DFT results

r²SCAN+U gives GdFeO3-type YVO3(1 0 0) (top layer 2 O, then Y) a site-projected magnetic moment of the outermost V atoms of 1.43 Bohr magnetons.
r2SCAN gives the (110) surface of rutile VO2 (P42/mnm) (ending in O over V2O2) a site-projected magnetic moment of the outermost V atoms of 0.73 Bohr magnetons.
r2SCAN gives the (100) surface of Co5Ni2 (C2/m) (ending in half a plane of Co over Ni, Co and Co) a site-projected magnetic moment of the outermost Co atoms of 2.09 Bohr magnetons and a site-projected magnetic moment of the outermost Ni atoms of 0.85 Bohr magnetons.
r²SCAN+rVV10 gives AgC2S2O6F6(0 0 1) (P-1) (top layer 2 F, then F) a site-projected magnetic moment of the outermost Ag atoms of 0.48 Bohr magnetons.